aluminum-doped Ge–50% Si alloy grown at 850 °C with a dopant concentration of 10^19.5 cm⁻³ by VASP (PBEsol) (remark: in holes, at the solubility limit) => log10 of the doping limit per cm³ 20.23